First-principles data

single-layer HfOI2 with the NbOI2-type structure, relaxed from a polar start by r2SCAN (remark: not checked against measurements; it has no polar well) => lattice vector length along the metal-oxygen chain axis 3.963 Å, lattice vector length along the halogen-bridged axis 8.225 Å, geometric thickness (between the outermost planes of atomic centers) 4.14 Å, metal–metal dimerization (long minus short M–M distance across the halogen bridges) 0.000 Å
α-cristobalite SiO2(101) with 4.9 single silanols per nm², F atom (in a molecule with no bond to the surface; bonded to Br) of intact adsorbed BrF3, coverage 0.61 per nm² by r2SCAN ΔSCF on r2SCAN+rVV10 geometries (remark: not checked against measurements) => initial-state part of the F 1s shift (relative to F bonded to Br in gaseous BrF3, 1.74 Å from its heavy neighbour) -0.44 eV
V_O defect in the vicinity of the interface between a-Al2O3 and the (11-20) surface of ZnO, 5.3 Å into the amorphous Al2O3 from interface 2, at a site bonded to 3 Al by HISS (remark: one site in one model; a metastable level in HSE06; the same calculation in HSE06 missed its lab check) => thermodynamic charge-state transition energy (+1/0) from the valence band top of ZnO 3.10 eV
Fe_4/AlN(10-10) (clean surface), unreacted with the surface by r2SCAN+rVV10 (remark: this method missed its lab check; the flat form isn't level) => relative energy of the upright or heaped isomer with respect to the flat-lying isomer 0.58 eV
parallel bilayer of GaSe-type AlSe on GaSe in AbbA BccB stacking, sites lettered from the bottom, anions in capitals, strained to a common lattice by optB86b-vdW (remark: not checked against measurements) => electrostatic potential step Δφ across the slab (vacuum above minus below) 23.5 mV, interlayer shear mode frequency in the rigid-layer approximation 14.2 1/cm, wavenumber of the rigid-layer breathing mode 27.5 1/cm
alpha-aluminium oxide (space group R-3c), cobalt dopant on an aluminum site, charge +1, spin 1/2, about C3 symmetry, nucleus: Al with 6 O at 1.84 to 1.98 Å, 2.8 Å from the atom with the most spin, mean of 3 alike by PBEsol on HSE06 geometries (remark: the sign means little, as η is near 1) => ²⁷Al nuclear quadrupole coupling constant (NQCC) -1.73 MHz
wurtzite-structured ZnO(0001) thin film with nitrogen-terminated WN(0001) top and bottom electrodes shorted together, 8 cation planes thick, NiAs-type WN strained to fit the film, abrupt single-domain model by RPBE on r2SCAN+rVV10 geometries (remark: the same calculation in r2SCAN+rVV10 missed its lab check; an electrode reconstructed; a band edge is near the Fermi level in r2SCAN+rVV10, so carriers may spill into the film; includes any change in the interface's bonding) => electron barrier change ΔΦn upon polarization switching (away from the electrode minus toward it) -0.28 eV
gas-phase silylation Ni(dmap)2 + Si2H6 → Ni(SiH3)(dmap) + SiH3OCH(CH2N(CH3)2)(CH3), dmap: 1-dimethylamino-2-propoxide by ωB97M-V//ωB97X-D3(BJ) (remark: not checked against measurements) => enthalpy change from reactants to products at 298 K 48.1 kJ/mol, ΔG of reaction at 100 °C and 1 bar 20.3 kJ/mol, ΔG of reaction at 200 °C and 1 bar 13.5 kJ/mol, ΔG of reaction at 300 °C and 1 bar 6.9 kJ/mol, ΔG of reaction at 400 °C and 1 bar 0.4 kJ/mol
gaseous AlMePh, name: methyl(phenyl)aluminium by G0W0@ωB97X-D3(BJ)//ωB97X-D3(BJ) (remark: not checked against measurements) => EB of occupied level 7 (numbered from the HOMO, degenerate levels grouped) 12.4 eV, EB of occupied level 8 (numbered from the HOMO, degenerate levels grouped) 12.5 eV, EB of occupied level 9 (numbered from the HOMO, degenerate levels grouped) 13.8 eV, EB of occupied level 10 (numbered from the HOMO, degenerate levels grouped) 14.0 eV, EB of occupied level 11 (numbered from the HOMO, degenerate levels grouped) 14.4 eV, EB of occupied level 12 (numbered from the HOMO, degenerate levels grouped) 14.8 eV
4H-carborundum, complex of a chlorine dopant on a carbon site and a vanadium dopant on a silicon site, in its lowest form at each charge by DD-r2SCAN (remark: the spin is unsure; not checked against measurements) => relaxation volume in charge state +1 with the Fermi level at the valence band maximum 15.1 Å³, relaxation volume of the defect with charge +1, electron chemical potential at the CBM 15.6 Å³, rate of change of the formation energy with equibiaxial tensile strain in (001), charge +1, Fermi level at the top of the valence band -547 meV/%, strain derivative of the defect formation energy for uniaxial stress along [100] (tensile strain positive), charge state +1, EF at the VBM, minimum over defect orientations -223 meV/%, upper limit over orientations of the formation energy vs. tensile strain slope, uniaxial stress along [100], charge +1, Fermi energy at the valence band edge -208 meV/%
clean Cu(100), O atom (bonded to N, and to Cu of the surface) of intact adsorbed N2O, coverage 0.99 per nm² by r2SCAN ΔSCF on r2SCAN+rVV10 geometries (remark: at best metastable, as a reacted form is lower) => EB(O 1s) (EF = 0, calibrated to one experimental line) 530.14 eV
Zn substituting for Sc at the Σ5 (310)[001] symmetric tilt grain boundary in L12 Al3Sc, one solute atom per 1.06 nm² by RPBE (remark: not checked against measurements) => segregation energy at the most stable site, relative to a substitutional site in bulk Al3Sc (negative = favorable segregation) -0.87 eV
dissociation of adsorbed SiHF2 into adsorbed SiHF and F on the Co/Si-terminated CoSi2(110) surface by optB88-vdW//rev-vdW-DF2 (remark: not checked against measurements) => energy change of the surface reaction, each species adsorbed on its own 0.33 eV
bottom Pt(111) / wurtzite Al0.67Sc0.33N (0001) / top W(110) capacitor at short circuit, 8 cation planes thick, ordered alloy with zigzag chains of the rarer cation, fcc Pt and bcc W strained to fit the film, abrupt single-domain model by RPBE on r2SCAN+rVV10 geometries (remark: not checked against measurements; an electrode reconstructed; such voltages were far off in lab checks, mostly with the wrong sign) => Vbi at D = 0 (top electron barrier minus bottom) -0.69 V
O vacancy in amorphous In-Ga-Sn-Zn oxide (In:Ga:Sn:Zn = 2:1:1:2), mean over sites by r2SCAN + transition-state theory (remark: a learned potential made the glass; not checked against measurements; leaves out hops that are too fast for the theory, which lowers the mean) => log10 of the vacancy jump rate in Hz at 100 °C, lowest-barrier jump, charge state +2 4.5, log10 of the vacancy jump rate in Hz at 250 °C, lowest-barrier jump, charge state +2 6.8, log10 of the vacancy jump rate in Hz at 400 °C, lowest-barrier jump, charge state +2 8.1
Al on Zn's site near the interface of amorphous Al2O3 on amorphous InGaZn4O7, 1.5 Å into the amorphous InGaZn4O7 from interface 2, at a site bonded to 4 O, Fermi level at the VBM of amorphous InGaZn4O7, against fcc Al and hcp Zn by HISS (remark: one site in one model; a hybrid's energy for a metal is a doubtful reference; not checked against measurements) => formation energy (q = +1) -6.00 eV
bare Co(0001), surface Co atom (bonded to 9 Co, and to B of the adsorbate; level with the adsorbate-free surface's top heavy atom) beside the adsorbed product of the step BH3 → BH2* + H*, coverage 1.19 per nm² by r2SCAN ΔSCF on r2SCAN+rVV10 geometries (remark: its lab check passed, but had no case like this; its calibration, in a metal, may not carry over; the product may have lower forms; about the mean of a spin-split line) => EB(Co 2p3/2) (EF = 0, calibrated to one experimental line) 778.38 eV
reaction Ru(C2H5)Cp(CO)2* → Ru(CH3CH)Cp(CO)2* + H* on Ru(10-11) by harmonic transition-state theory on RPBE//rev-vdW-DF2 (remark: the barrier may be far too high, as the path may not begin at the reactant's lowest pose) => log10(kf/s⁻¹) at 200 °C 8.7, log10(kf/s⁻¹) at 300 °C 9.5, log10(kf/s⁻¹) at 400 °C 10.2, log₁₀ of the surface reaction probability per collision from the gas phase at 300 °C -3.7
reaction HCOOH* → HCO* + OH* on Ir(211) precovered with 1.6 (MeCp) per nm², 1.82 nm² cell by rev-vdW-DF2 (remark: not checked against measurements) => energy change of the surface reaction, each species adsorbed on its own -0.86 eV
rutile GeO2 (space group P42/mnm), F on O's site next to N on O's site, charge +1, spin 1/2, about C2v symmetry, nucleus: O with 3 Ge at 1.81 to 1.91 Å, 2.94 Å from the atom with the most spin, mean of 2 alike by PBEsol on HSE06 geometries => isotropic ¹⁷O HFCC 1.34 MHz, ¹⁷O anisotropic HFCC A_aniso (A∥ = A_iso + 2A_aniso) -0.08 MHz, nuclear quadrupole coupling constant of ¹⁷O 7.50 MHz, local spin population from Voronoi analysis -0.002 electrons
nitrided SiO2 film on the polar 4H-SiC surfaces, C atom (bonded to 2 H at 1.08 to 1.10 Å and 2 Si at 1.94 to 1.98 Å; bonded to the added H; 0.7 Å into the amorphous SiO2 from the interface at the Si face (0001) of 4H-SiC) at interstitial H (charge 0; spin moment 1 μB; 1.1 Å into the amorphous SiO2 from the interface at the Si face (0001) of 4H-SiC) in a stack by PBEsol ΔSCF on HSE06 geometries (remark: atoms' shifts narrowly missed their lab check; one small model of the interface; the mean of any spin-split line; includes this model's interface dipole) => shift in the carbon 1s core-electron binding energy from its mean inside the pristine 4H-SiC 0.03 eV
β-Si3N4(0001) (NH2: 6.0 nm⁻², NH: 6.0 nm⁻²), loss peak (mostly the scissor of NH2 bonded to Hf and Si) in the infrared difference spectrum (after less before, reacting groups only, field normal to the surface, 20 cm-1 line width) of the step N-Hf(NH2)(NMe2)2* + NH3 → N-Hf(NH2)2(NMe2)* + HNMe2 (earlier: Hf(NMe2)4 binds at N-H and loses NMe2 as HNMe2, then NH3 replaces the grafted group's NMe2 with NH2, releasing HNMe2), 1.5 nm² cell by r2SCAN+rVV10 (remark: such values missed their lab check in r2SCAN+rVV10; the product may have lower forms) => harmonic frequency ω 1580 1/cm
As dangling-bond centre with one As, one Ga and one In neighbour near the interface of Al2O3 and As-terminated In0.5Ga0.5As(001), 1.4 Å into the In0.5Ga0.5As from interface 2, the lower As-terminated (001) face of In0.5Ga0.5As against Al2O3, total charge 0, reaction: among the atoms of As• + H2S, a step that forms As-S by r2SCAN+rVV10 (remark: one path at one site in one model; a more direct path may be much lower; the start was held apart, and is no minimum; a doubtful saddle; no saddle lies above both ends; not checked against measurements) => ΔE‡ (forward) 0.00 eV
Si–O bond hydrolysis of Si(OH)2F-OH in water, 3 further explicit waters, in pure water, associative path by DLPNO-CCSD(T)/CBS//B3LYP-D4 plus ωB97M-V/SMD solvation (remark: this method missed its lab check) => Δ‡G at 25 °C (greatest increase from the reactants or any preceding local minimum) 70.7 kJ/mol, log10 of the per-bond transition state theory rate in s⁻¹ at 25 °C in pure H2O 0.4